Formula  Space group  System  Method  Remark  Result  observed
ordered Sn₀.₅Si₀.₅O₂  P2  -3% uniaxial strain along [010]  PBEsol  doubtful  harmonic average of the effective mass of holes over crystal directions 6.836 m₀  -
ordered Ge₀.₂₅Sn₀.₇₅O  Cm  at 2 GPa  rev-vdW-DF2  -  harmonic average of the effective mass of holes over crystal directions 1.040 m₀  -
lonsdaleite (carbon)  -  -  non-SCC DFTB (tight binding)  -  harmonic average of the effective mass of holes over crystal directions 0.587 m₀  C (diamond, Fd-3m): hole mass = 0.75 m_e (298 K)
zinc-blende silicon carbide  -  +1.5% biaxial strain in the (111) plane  GFN1-xTB (tight binding)  -  harmonic average of the effective mass of holes over crystal directions 0.747 m₀; E_strained − E_unstrained 7.590 meV atom⁻¹; mean in-plane stress σ_∥ (positive = tensile) 7.020 GPa  unstrained SiC (3C, F-43m): hole mass = 0.45 m_e
KLiTa2O6  Cmmm  -  PBEsol  doubtful  harmonic average of the effective mass of holes over crystal directions 1.534 m₀  -
magnesium metagermanate (MgGeO₃)  C2/m  +1.5% uniaxial strain along [100], other dimensions held  PBE  doubtful  harmonic average of the effective mass of holes over crystal directions 3.092 m₀  -
α-cristobalite silica  -  +1% uniaxial strain along [110]  PBE  -  harmonic average of the effective mass of holes over crystal directions 1.927 m₀  -
ordered Cd₀.₄Mg₀.₆S₀.₆Se₀.₄  R3m  -  PBEsol  -  harmonic average of the effective mass of holes over crystal directions 0.520 m₀  -
CsKSnCl6  F-43m  -1.6% uniaxial strain along [001]  WC  doubtful  harmonic average of the effective mass of holes over crystal directions 1.841 m₀  -
ZrTi2GeO8  P2  -  PBEsol  doubtful  harmonic average of the effective mass of holes over crystal directions 3.836 m₀  -
InGaN2  Cm  +1.8% shear strain between [100] and [010]  PBE+D3(BJ)  -  harmonic average of the effective mass of holes over crystal directions 0.169 m₀; E_strained − E_unstrained 0.798 meV atom⁻¹; stress in shear 1.048 GPa  -
BiSb₅Se₃Te₆  -  2D form, +0.75% uniaxial strain along a shortest lattice vector  PBEsol  -  harmonic average of the effective mass of holes over crystal directions 0.399 m₀; E_strained − E_unstrained 0.331 meV atom⁻¹; 2D uniaxial stress σ (positive in tension) 0.476 N/m  -
ScInN2  C2/m  -  LDA  -  harmonic average of the effective mass of holes over crystal directions 0.713 m₀  -
ordered Al₀.₃₇₅Ga₀.₆₂₅N  Pmm2  -  LDA  -  harmonic average of the effective mass of holes over crystal directions 0.493 m₀  -
ordered Ge₁.₅Si₁.₅N₄  Cc  at 20 GPa  PBE  doubtful  harmonic average of the effective mass of holes over crystal directions 1.414 m₀  -
Sc2GaAl2Sb5  Cc  -  LDA  -  harmonic average of the effective mass of holes over crystal directions 0.394 m₀  -
KBBF (KBe₂BO₃F₂)  R32  -2.25% biaxial strain in the (0001) plane, other dimensions held  PBE  -  harmonic average of the effective mass of holes over crystal directions 2.021 m₀; E_strained − E_unstrained 11.97 meV atom⁻¹; mean in-plane stress σ_∥ (positive = tensile) -6.682 GPa  -
titanium orthosilicate (TiSiO₄)  F-43m  started as F-43m  PBE+U  doubtful  harmonic average of the effective mass of holes over crystal directions 1.661 m₀  -
ordered MgSe₀.₂₅Te₀.₇₅  P-4m2  -  PBEsol  -  harmonic average of the effective mass of holes over crystal directions 0.446 m₀  -
ordered W₀.₇₅Mo₀.₂₅S₂  P-6m2  +2.25% shear strain between [1-100] and [0001]  PBEsol  -  harmonic average of the effective mass of holes over crystal directions 0.638 m₀  -
calcite calcium carbonate  R-3c  -  PBEsol  -  harmonic average of the effective mass of holes over crystal directions 2.598 m₀  -
CdMnSe2  Pm  +3% biaxial strain in the (100) plane, other dimensions held  r2SCAN  -  harmonic average of the effective mass of holes over crystal directions 0.412 m₀; largest atomic spin magnetic moment 4.430 Bohr magnetons; E_strained − E_unstrained 16.95 meV atom⁻¹; mean in-plane stress σ_∥ (positive = tensile) 3.171 GPa  -
GaAlO₃  R3c  +3% uniaxial strain along [0001], other dimensions held  PBEsol  -  harmonic average of the effective mass of holes over crystal directions 1.440 m₀; E_strained − E_unstrained 9.396 meV atom⁻¹; uniaxial stress σ (positive in tension) 11.30 GPa  -
BN  F-43m  at 1.5 GPa  MS2  -  harmonic average of the effective mass of holes over crystal directions 0.522 m₀  -